Calculated properties

DFT (r2SCAN) gives Va_Mo^{0} in ZrMoSeTe3 (P3m1) (24 atoms per supercell) an average DOS within approximately ±0.4 eV of the Fermi level of 0.561 states/eV per atom. DFT-PBEsol predicts that Al substituting for Mo in NbMoSi2C4 (P3m1) (1 in 4) has an average DOS within approximately ±0.4 eV of the Fermi level of 0.424 states/eV per atom.